AgZn2GaTe4 (I-42m), (101) surface | r2SCAN | surface formation energy: 0.38 J m⁻²
Co3 Ge4 Si3(321) (Im$\bar{3}$m), spin polarisation off | r2SCAN | surface formation energy: 1.11 J m⁻²
ZrSnO3 (R3m), (21-31) surface | r2SCAN | surface formation energy: 0.91 J m⁻²
Sc2GaAl5 (P4/mmm), (111) surface | r2SCAN | surface formation energy: 1.44 J m⁻²
beta-Ga$_{2}$O$_{3}$(100) | r2SCAN | surface formation energy: 0.68 J m⁻²
O8 Si1 Te2(11$\bar{4}$) (P$\bar{1}$) | r2SCAN | surface formation energy: 1.35 J m⁻²
Ca2 O8 Ti3(31$\bar{1}$) (C2/m) | r2SCAN | surface formation energy: 0.74 J m⁻²
1T-GeTe2 (P-3m1), (10-11) surface | r²SCAN+D4 | surface formation energy: 0.21 J m⁻²
L21 Ru$_{2}$FeSi(331) | r2SCAN | surface formation energy: 2.77 J m⁻²
Co3P (P4/nmm), (100) surface | PBEsol | surface formation energy: 2.49 J m⁻²
Cd2 Co2 In3 Sc4(10$\bar{2}$) (P2/m) | r2SCAN | surface formation energy: 1.16 J m⁻²
Sc4BeB3O2 (P-6m2), (0001) surface | r2SCAN | surface formation energy: 1.70 J m⁻²
As1 S1 Ta1 Zr1(0001) (P3m1) | r²SCAN+rVV10 | surface formation energy: 2.11 J m⁻²
I3 Nb1(010) (Pmmn) | r²SCAN+rVV10 | surface formation energy: 0.14 J m⁻²
In1 S1(331) (Fm$\bar{3}$m) | r2SCAN (remark: perhaps lowered by a distortion) | surface formation energy: 0.01 J m⁻²
As1 Cd1 P1(121) (I2$_{1}$2$_{1}$2$_{1}$) | r2SCAN | surface formation energy: 0.56 J m⁻²
Br2 Cd1 Se4 Sn1 Ti1(0001) (P3m1), alternative slab cut | r²SCAN+rVV10 | surface formation energy: 0.14 J m⁻²
O1 V1(111) (Pmmn) | r²SCAN+U | surface formation energy: 1.93 J m⁻²
ordered Cd$_{0.25}$Zn$_{0.75}$Se(210) (C2) | r²SCAN+rVV10 | surface formation energy: 0.53 J m⁻²
pyrochlore-type WO$_{3}$(100) | r²SCAN+U | surface formation energy: 0.60 J m⁻²
AlGeSe (R-3m), (0001) surface | r²SCAN+D4 | surface formation energy: 0.10 J m⁻²
Os1 Pt1 Sb2 Zr2(112) (P$\bar{4}$m2) | PBEsol | surface formation energy: 1.78 J m⁻²
Cd1 I6 Zn2(111) (Fdd2) | r²SCAN+rVV10 | surface formation energy: 0.14 J m⁻²
Ga6 Mg4 Pt7(211) (Im$\bar{3}$m) | r2SCAN | surface formation energy: 1.30 J m⁻²
Ag1 Sb1 Te2(110) (Fd$\bar{3}$m) | r2SCAN | surface formation energy: 0.29 J m⁻²
Al1 O6 Sb1 Ti1(110) (P4$_{2}$nm) | r²SCAN+U | surface formation energy: 1.14 J m⁻²
Cr1 Fe1 V2(100) (Fm$\bar{3}$m), spin polarisation off | PBEsol | surface formation energy: 3.83 J m⁻²
Fe1 Ni1 Si4(103) (I4$_{1}$/amd), spin polarisation off | r2SCAN | surface formation energy: 1.85 J m⁻²
B1 C1 P1 Si1(01$\bar{1}$2) (R3m) | r2SCAN (remark: may be polar) | surface formation energy: 2.20 J m⁻²
TlGaTe2 (I4/mcm), (110) surface | r2SCAN | surface formation energy: 0.16 J m⁻²
LiMgAgSi (F-43m), (331) surface | r²SCAN+rVV10 | surface formation energy: 0.80 J m⁻²
Al4 Ni1 Si2 Sr1(01$\bar{1}$2) (R$\bar{3}$m), spin polarisation off | r2SCAN | surface formation energy: 1.19 J m⁻²